First-principles data

r2SCAN run on α-Al2O3 (space group R-3c), Ga on Al's site next to N on O's site, charge +3 finished: net Bader charge of one aluminum atom located 3.8 Å from the centre of the defect = 2.52 e